## monoclinic HfO2, pair made of Sr on the Hf site and a vacancy on the O sublattice (SrHf–VO), on the O site with 3 Hf neighbours at a mean 2.08 Å, net spin 0 μB at charge +2 and 1 μB at charge +1, in a metastable form at charge +1
HISS results
remark: one charge is never the lowest (negative U); such values missed their lab check
ΔE_rel at q = +2, initial geometry q = +1: 1.39 eV
Huang–Rhys factor in charge state +2, starting from the geometry of charge state +1: 45
effective phonon energy ħΩ in charge state +2, along the +2/+1 configuration coordinate: 27 meV
ΔE_rel at q = +1, initial geometry q = +2: 1.42 eV
Huang–Rhys factor in charge state +1, starting from the geometry of charge state +2: 43
effective phonon energy ħΩ in charge state +1, along the +2/+1 configuration coordinate: 29 meV